With r2SCAN+rVV10 on rev-vdW-DF2 geometries, we obtain for an ordered monolayer of the carboxylic acid C19H38O2 (R-COOH → RCOO* + ½ H2, R = octadecyl) on bare TiN(100) (4.48 molecules per nm², 2 per cell) (remark: this kind of calculation missed its lab check; such changes were mostly too negative) a change in work function on coating of 0.19 eV.

Calculations on an ordered monolayer of the thiol C12H10S (R-SH → RS* + H*, R = biphenyl-4-yl, H* on a surface anion) on clean AlN(101̄0) surface (grafting density 3.24 molecules/nm², 1 per simulation cell) with optB88-vdW on rev-vdW-DF2 geometries (remark: this kind of calculation missed its lab check; such changes were mostly too negative) yield a change in work function on coating (the step in the vacuum level, with no band bending) of -0.47 eV.

With r2SCAN+rVV10 on rev-vdW-DF2 geometries, we obtain for an ordered monolayer of the amine C12H27N (R-NH2 → RNH2*, R = dodecyl) on bare tetragonal SrTiO3(001), SrO-ended (grafting density 4.95 molecules/nm², 3 per simulation cell) (remark: this kind of calculation missed its lab check; such changes were mostly too negative) a change in work function on coating (the step in the vacuum level, with no band bending) of -0.35 eV.

Calculations on an ordered monolayer of the thiol C6H6S (R-SH → RS* + ½ H2, R = phenyl) on clean Rh(111) (grafting density 4.6 molecules/nm², 2 per simulation cell) with rev-vdW-DF2 (remark: this kind of calculation missed its lab check; such changes were mostly too negative) yield a change in work function on coating of -2.26 eV.